Task: estimate the r²SCAN result for orthorhombic AlWO4 (Cmmm) (under uniaxial strain of +1.5% in the [010] direction).
Answer: density of states within about 0.2 eV of the Fermi energy 0.165 states/eV per atom, energy relative to the unstrained structure 2.594 meV atom⁻¹ and axial stress under uniaxial loading (tensile positive) 5.486 GPa

Task: estimate the r²SCAN result for tetragonal CoFeMn8Ti10 (I4/mmm) (remark: doubtful: the cells may be in different spin or electronic states, so their differences needn't come from the stated change).
Answer: enthalpy of formation -0.1 eV/atom

Task: estimate the PET-OMat-S (machine-learned potential) result for K2PbCl4 (C2/m).
Answer: isotropic shear modulus μ (Hill approximation) 7.66 GPa, E_VRH 19.65 GPa, Poisson's ratio (Voigt–Reuss–Hill average) 0.282, polycrystalline longitudinal elastic wave velocity vl 2.866 km/s, polycrystalline shear wave velocity 1.579 km/s and Debye temperature from elastic constants 163.4 K

Task: estimate the PBEsol result for cubic AuW3 (Pm-3n).
Answer: average volume per atom 16 Å³/atom